Computed values

DFT-r2SCAN predicts that Rh₅TaTi₆(112) surface (P4/mmm) has a surface energy per unit area of 2.09 J m-2.

DFT-PBEsol gives Li₂O₆WZr(101̄4) surface (R3) a surface energy per unit area of 1.26 J m-2.